## Si2CN4 (Aea2), Cu on C's site
HSE06 results
remark: this method missed its lab check on levels
ZPL (h⁺ capture at q = -2): 3.30 eV
reorganisation energy λ for hole capture by a centre of charge -2: 0.90 eV
average phonon energy for hole capture in charge state -2: 79 meV
S (Huang–Rhys, lower bound) for h⁺ capture at q = -2: 11.5
classical barrier for nonradiative hole capture in charge state -2: 1.59 eV
luminescence band maximum for radiative capture of a hole by the defect with charge -2: 2.40 eV

## Al2SbAs (P-4m2), Zr on Al's site, an ordered alloy
r2SCAN+rVV10 with HSE06 band edges + a polaron self-interaction correction results
remark: this method missed its lab check on levels
ZPL (h⁺ capture at q = 0): 0.98 eV
reorganisation energy λ for hole capture by a centre of charge 0: 0.13 eV
average phonon energy for hole capture in charge state 0: 29 meV
S (Huang–Rhys, lower bound) for h⁺ capture at q = 0: 4.6
classical barrier for nonradiative hole capture in charge state 0: 1.32 eV
photoluminescence linewidth at 300 K for recombination of a valence-band hole with the defect in charge state 0: 0.21 eV

## tetragonal GeO$_{2}$, Ge-site Mn
DD-RSH-CAM results
remark: this method missed its lab check on levels
zero-phonon energy for electron capture at a centre of charge 0: 2.66 eV
lattice relaxation energy for electron capture by the 0 charge state: 1.29 eV
average phonon energy for electron capture in charge state 0: 94 meV
lower bound to the Huang-Rhys S factor for electron capture at a centre in charge state 0: 13.7
configuration-coordinate crossing-point barrier for electron capture by the 0 charge state: 0.37 eV
PL peak position for radiative electron capture by the 0 charge state: 1.38 eV

## ordered Mg$_{0.75}$Cd$_{0.25}$Te (No. 215), Mg-site Ta, alloy with ordered site occupancies
r2SCAN+rVV10 with HSE06 band edges results
zero-phonon energy for electron capture at a centre of charge +2: 2.01 eV
lattice relaxation energy for electron capture by the +2 charge state: 0.22 eV
average phonon energy for electron capture in charge state +2: 25 meV
lower bound to the Huang-Rhys S factor for electron capture at a centre in charge state +2: 9.2
configuration-coordinate crossing-point barrier for electron capture by the +2 charge state: 3.55 eV
free-to-bound emission linewidth at 300 K (electron capture in charge state +2): 0.26 eV